First-principles data

tetragonal GaYP₂ (P4̄m2), on the lattice of InGaP2 by HSE06@PBE => theoretical Eg 1.17 eV
orthorhombic Al₉NbTa₂ (Fmmm), +1.6% uniaxial strain along [001] by GGA-PBE => theoretical Eg 0.00 eV